Computed values

Crystal & Case & Method & Remark & Result \\
\hline
OH-terminated m-ZrO$_2$(-111) (4.5 bridging OH nm⁻²) & C atom (in C12H29N3Ta; bonded to 3 H and C; one of 7 alike) of the adsorbed product of the step O-H* + Ta(NtBu)(NEt2)3 → O-Ta(NtBu)(NEt2)2* + HNEt2, adsorption density 0.75 nm⁻² & r2SCAN ΔSCF on r2SCAN+rVV10 geometries & not checked against measurements; the product may have lower forms & core-level C 1s binding-energy shift (relative to C bonded to 3 H and C in gaseous Ta(NtBu)(NEt2)3, C-C 1.53 Å) -0.41 eV; initial-state part of the C 1s shift (relative to C bonded to 3 H and C in gaseous Ta(NtBu)(NEt2)3, C-C 1.53 Å) 0.50 eV; final-state (screening) part of the C 1s shift (relative to C bonded to 3 H and C in gaseous Ta(NtBu)(NEt2)3, C-C 1.53 Å) -0.91 eV \\
clean (0001) surface of ruthenium & C atom (bonded to H and 2 C, and to 2 Ru of the surface) of intact adsorbed ZrCp(NMe2)3, adsorption density 0.99 nm⁻² & PBEsol ΔSCF on r2SCAN+rVV10 geometries & not checked against measurements; partly dissociated, with a bond stretched by over 18% & core-level C 1s binding-energy shift (relative to C bonded to H, 2 C and Zr in gaseous ZrCp(NMe2)3, after adding the adsorbate-free surface's work function) -0.22 eV \\
gaseous formic acid (HCOOH) & C atom (bonded to H and 2 O), molecule in vacuo & all-electron r2SCAN ΔSCF on r2SCAN+rVV10 geometries & - & core-level C 1s binding-energy shift (relative to C bonded to 4 H in gaseous CH4) 4.83 eV \\
La$_2$O$_3$(0001) (hexagonal, hydroxylated, 10.0 OH/nm²) & C atom (in C6H19N3OTa; bonded to 3 H and N; one of 6 alike) of the adsorbed product of the step O-Ta(NMe2)4* + H2O → O-Ta(NMe2)3(OH)* + HNMe2 (earlier: Ta(NMe2)5 binds at O-H and loses NMe2 as HNMe2), adsorption density 0.83 nm⁻² & PBEsol ΔSCF on r2SCAN+rVV10 geometries & not checked against measurements; one of several forms of this termination; the surface is metastable, as it has a lower form; the product may have lower forms; a little less sure, as it converged slowly & core-level C 1s binding-energy shift (relative to C bonded to 3 H and N in gaseous Ta(NMe2)5) -1.48 eV \\
hydroxylated α-Al2O3(0001), with 15.3 bridging OH per nm² & C atom (in a molecule with no bond to the surface; bonded to 2 H, O and C; one of 4 alike) of intact adsorbed Si(OEt)4, coverage 0.73 per nm² & HSE06 ΔSCF on r2SCAN+rVV10 geometries & not checked against measurements & core-level C 1s binding-energy shift (relative to C bonded to 2 H, O and C in gaseous Si(OEt)4) -0.84 eV \\
O-covered Pt(111) (0.25 ML, fcc sites, 2×2) & C atom (in C5H4N; bonded to N and C, and to O of the surface) of reacted pyridine (split into C5H4N (on O and Pt) and H (on Pt)), adsorption density 0.94 nm⁻² & RPBE ΔSCF on r2SCAN+rVV10 geometries & not checked against measurements; other products may be lower & core-level C 1s binding-energy shift (relative to C bonded to H, N and C in gaseous pyridine, after adding the adsorbate-free surface's work function) 0.57 eV \\
bare monoclinic HfO2(001) & C atom (bonded to 2 H, C and Al, and to Hf of the surface) of intact adsorbed AlEt3, coverage 0.95 per nm² & PBEsol ΔSCF on r2SCAN+rVV10 geometries & not checked against measurements; the surface is metastable, as it has a lower form; at best metastable, as a reacted form is lower & core-level C 1s binding-energy shift (relative to C bonded to 2 H, C and Al in gaseous AlEt3) -0.05 eV \\
(OH + H)/Si(100)-(2×1) (one pair per dimer, all OH on one side of the row) & C atom (in C10H10Ni; bonded to H and 2 C, and to Si of the surface; one of 2 alike) of reacted NiCp2 (inserted into a surface Si-Si bond), adsorption density 0.85 nm⁻² & HSE06 ΔSCF on r2SCAN+rVV10 geometries & not checked against measurements; the surface is metastable, as it has a lower form; other products may be lower & core-level C 1s binding-energy shift (relative to C bonded to 4 H in gaseous CH4) -2.09 eV \\
amorphous SiO2 with 4.1 Si-CH3 per nm² & C atom (in a molecule with no bond to the surface; bonded to H and 2 C; one of 4 alike) of intact adsorbed benzotriazole, coverage 0.69 per nm² & HSE06 ΔSCF on r2SCAN+rVV10 geometries & not checked against measurements; one small patch, and a learned potential made the glass & core-level C 1s binding-energy shift (relative to C bonded to H and 2 C in gaseous benzotriazole, a mean over 4 such atoms) -1.31 eV \\
clean (0001) surface of titanium & C atom (in C5H7O; bonded to 2 C, and to 3 Ti of the surface) of reacted acetylacetone (enol) (split into C5H7O (on Ti), O (on Ti) and H (on Ti)), adsorption density 0.84 nm⁻² & PBEsol ΔSCF on r2SCAN+rVV10 geometries & not checked against measurements; other products may be lower & core-level C 1s binding-energy shift (relative to C bonded to O and 2 C in gaseous Hacac, 1.25, 1.43 and 1.50 Å from its heavy neighbours, after adding the adsorbate-free surface's work function) -4.53 eV \\
4H-CSi & rhenium at the silicon position, 4H polytype, charge -1, on the Si site with 4 C at 1.89 to 1.90 Å, atom: C with 3 Si at 1.83 Å and 1 Re at 2.03 Å, 2.0 Å from the defect & HSE06 ΔSCF on r2SCAN geometries & such values missed their lab check & core-level C 1s binding-energy shift (relative to the same site in the perfect crystal) -0.99 eV; core-level C 1s binding-energy shift (relative to the mean over C's sites in the perfect crystal) -1.02 eV \\
clean RuAl(110) & C atom (bonded to 2 H, C and Ru, and to Ru of the surface) of intact adsorbed (2,4-dimethylpentadienyl)(ethylcyclopentadienyl)ruthenium, adsorption density 1.00 nm⁻² & RPBE ΔSCF on r2SCAN+rVV10 geometries & not checked against measurements; partly dissociated, with a bond stretched by over 18% & core-level C 1s binding-energy shift (relative to C bonded to 2 H, C and Ru in gaseous Ru(EtCp)(dmpd), after adding the adsorbate-free surface's work function) -0.15 eV \\
nitrided SiO$_2$ on the (0001) and (000-1) faces of 4H-SiC & C atom (bonded to 3 Si at 1.80 to 1.85 Å; 1.6 Å from the defect's centre; 0.9 Å into the 4H-SiC from the interface at the C face (000-1) of 4H-SiC) at interstitial H (charge -1; 0.5 Å into the amorphous SiO2 from the interface at the C face (000-1) of 4H-SiC) in a stack & PBEsol ΔSCF on HSE06 geometries & atoms' shifts narrowly missed their lab check; one small model of the interface; its carriers may lie in a trap of the stack's own; the H stays a proton, with its electrons on the stack's own atoms & core-level C 1s binding-energy shift (relative to the mean line inside the 4H-SiC without the defect) -1.32 eV; initial-state part of the C 1s shift (relative to the mean line inside the 4H-SiC without the defect) -1.39 eV; final-state (screening) part of the C 1s shift (relative to the mean line inside the 4H-SiC without the defect) 0.07 eV \\
clean (111) surface of aluminum & C atom (in C11H10Co2O5; bonded to O and Co; one of 5 alike) of the adsorbed product of the step CCTBA → CO* + C11H10Co2O5* (CCTBA dissociates at its Co-C bond), adsorption density 0.91 nm⁻² & RPBE ΔSCF on r2SCAN+rVV10 geometries & not checked against measurements; the product may have lower forms & core-level C 1s binding-energy shift (relative to C bonded to O and Co in gaseous CCTBA, a mean over 6 such atoms, after adding the adsorbate-free surface's work function) -2.56 eV \\
β-Si3N4(0001) with 6.0 OH and 6.0 NH per nm² & C atom (in C16H40N4Ta, which has no bond to the surface; bonded to 3 H and C; one of 9 alike) of reacted Ta(NtBu)(NEt2)3 (turned into C16H40N4Ta (with H from the slab, with no bond to the surface)), coverage 0.67 per nm² & PBEsol ΔSCF on r2SCAN+rVV10 geometries & not checked against measurements; the surface is metastable, as it has a lower form; other products may be lower & core-level C 1s binding-energy shift (relative to C bonded to 3 H and C in gaseous Ta(NtBu)(NEt2)3, a mean over 9 such atoms) 0.86 eV \\
Si$_{0.5}$Ge$_{0.5}$(100) with every Si–Ge dimer saturated by OH (on Si) and H (on Ge), adjacent dimers in a row oppositely oriented & C atom (in C11H24N3Zr; bonded to H, 2 C and Zr; one of 5 alike) of reacted ZrCp(NMe2)3 (turned into C11H24N3Zr (with H from the slab, on O)), adsorption density 0.82 nm⁻² & PBEsol ΔSCF on r2SCAN+rVV10 geometries & not checked against measurements; one random arrangement of the alloy; other products may be lower & core-level C 1s binding-energy shift (relative to C bonded to H, 2 C and Zr in gaseous ZrCp(NMe2)3) -0.57 eV \\
bare AlN(10-10) & C atom (in C3H9Si; bonded to 3 H and Si, and to Al of the surface) of the adsorbed product of the step SiMe3(NMe2) → SiMe3* + NMe2*, coverage 1.08 per nm² & r2SCAN ΔSCF on r2SCAN+rVV10 geometries & not checked against measurements; the product may have lower forms & core-level C 1s binding-energy shift (relative to C bonded to 3 H and Si in gaseous SiMe3(NMe2)) 0.03 eV \\
amorphous Ta$_2$O$_5$ with 4.7 OH groups/nm² & C atom (in C4H10Al; bonded to 3 H and C; C-C 1.54 Å) of the adsorbed product of the step O-H* + AlEt3 → O-AlEt2* + C2H6, adsorption density 0.79 nm⁻² & HSE06 ΔSCF on r2SCAN+rVV10 geometries & not checked against measurements; one small patch, and a learned potential made the glass; the surface is metastable, as it has a lower form; the product may have lower forms & core-level C 1s binding-energy shift (relative to C bonded to 3 H and C in gaseous AlEt3) -1.62 eV \\
bare Co(0001) & C atom (bonded to 3 H and C; one of 2 alike) of intact adsorbed acetylacetone (enol), coverage 1.19 per nm² & r2SCAN ΔSCF on r2SCAN+rVV10 geometries & not checked against measurements & core-level C 1s binding-energy shift (relative to C bonded to 3 H and C in gaseous Hacac, a mean over 2 such atoms, after adding the adsorbate-free surface's work function) -1.43 eV; initial-state part of the C 1s shift (relative to C bonded to 3 H and C in gaseous Hacac, a mean over 2 such atoms, after adding the adsorbate-free surface's work function) 0.97 eV; final-state (screening) part of the C 1s shift (relative to C bonded to 3 H and C in gaseous Hacac, a mean over 2 such atoms, after adding the adsorbate-free surface's work function) -2.40 eV \\
bare Mo(110) & C atom (bonded to O and 3 C; C-O 1.44 Å, C-C 1.53 Å; one of 3 alike) of intact adsorbed Hf(OtBu)4, coverage 0.65 per nm² & PBEsol ΔSCF on r2SCAN+rVV10 geometries & not checked against measurements & core-level C 1s binding-energy shift (relative to C bonded to O and 3 C in gaseous Hf(OtBu)4, after adding the adsorbate-free surface's work function) -0.28 eV \\
adsorbate-free cubic-phase TaN(100) with structural distortion & C atom (bonded to N and 2 C; one of 2 alike) of intact adsorbed benzotriazole, adsorption density 0.65 nm⁻² & r2SCAN ΔSCF on r2SCAN+rVV10 geometries & not checked against measurements; the thin slab distorts; the surface is metastable, as it has a lower form; the slab is probably too thin, so it may be 0.4 eV off & core-level C 1s binding-energy shift (relative to C bonded to N and 2 C in gaseous benzotriazole, a mean over 2 such atoms, after adding the adsorbate-free surface's work function) -2.35 eV; initial-state part of the C 1s shift (relative to C bonded to N and 2 C in gaseous benzotriazole, a mean over 2 such atoms, after adding the adsorbate-free surface's work function) 0.00 eV; final-state (screening) part of the C 1s shift (relative to C bonded to N and 2 C in gaseous benzotriazole, a mean over 2 such atoms, after adding the adsorbate-free surface's work function) -2.35 eV \\
bare C54-TiSi2(001) & C atom (bonded to H and 2 C, and to Ti of the surface; one of 4 alike) of intact adsorbed HfCp(NMe2)3, coverage 0.64 per nm² & r2SCAN ΔSCF on r2SCAN+rVV10 geometries & not checked against measurements; the thin slab distorts; the surface is metastable, as it has a lower form; partly dissociated, with a bond stretched by over 18%; at best metastable, as a reacted form is lower & core-level C 1s binding-energy shift (relative to C bonded to H, 2 C and Hf in gaseous HfCp(NMe2)3, after adding the adsorbate-free surface's work function) -1.63 eV; initial-state part of the C 1s shift (relative to C bonded to H, 2 C and Hf in gaseous HfCp(NMe2)3, after adding the adsorbate-free surface's work function) 0.67 eV; final-state (screening) part of the C 1s shift (relative to C bonded to H, 2 C and Hf in gaseous HfCp(NMe2)3, after adding the adsorbate-free surface's work function) -2.30 eV \\
clean (010) face of orthorhombic NiSi (Pnma, shortest axis b) & C atom (bonded to 3 H and B, and to Ni of the surface) of intact adsorbed BMe3, adsorption density 0.89 nm⁻² & PBEsol ΔSCF on r2SCAN+rVV10 geometries & not checked against measurements; the thin slab distorts; the surface is metastable, as it has a lower form & core-level C 1s binding-energy shift (relative to C bonded to 3 H and B in gaseous BMe3, after adding the adsorbate-free surface's work function) -1.11 eV \\
clean GaN(10-10) & C atom (bonded to 3 H and N; one of 2 alike) of intact adsorbed HNMe2, adsorption density 1.01 nm⁻² & HSE06 ΔSCF on r2SCAN+rVV10 geometries & not checked against measurements & core-level C 1s binding-energy shift (relative to C bonded to 3 H and N in gaseous HNMe2) 0.10 eV \\